r2SCAN with semicore states run on a-InGaZnO4 (cooling rate 270 K/ps), O atom (bonded to 3 Ga at 1.80 to 1.99 Å), quenched, defect-free, sample ID 7 (remark: such values missed their lab check; a learned potential made the glass) finished: C_Q (e²qQ/h) of ¹⁷O = 4.50 MHz